Formula  Space group  Method  Reflectivity (450 nm) [%]  Reflectivity (550 nm) [%]  Reflectivity (633 nm) [%]  Reflectivity (650 nm) [%]
Ba4Nb14O23  Cmmm  r2SCAN  29  36  38  38
HfTiB3  Cmcm  r2SCAN  50  50  52  52
TmMgGa  P-62m  r2SCAN  60  62  62  61
Nb2RuAu  I4/mmm  r2SCAN  58  64  65  65
Hf2TiPd  P4/mmm  r2SCAN  44  56  64  64
Sr2MgGa3Sn4  P-4m2  r2SCAN  61  62  57  56
PdPtCu3  C2/m  r2SCAN  58  64  66  67
AcAl2  P6/mmm  r2SCAN  49  50  43  42
Sc3Ni8Cu  R3m  r2SCAN  56  60  66  67
PdZnInGa  I4mm  r2SCAN  65  68  68  68
FeH3  Pm-3m  r2SCAN  38  41  50  51
Ta2RuPd6  C2/m  r2SCAN  57  57  57  58